First-principles data

crystal & symmetry & method & largest long-lived d-shell local moment in the paramagnetic state [Bohr magnetons] & max. instantaneous d moment [Bohr magnetons] \\
\hline
GeLiRhZr & No. 216 & PBEsol+DMFT & 0.000 & 1.206 \\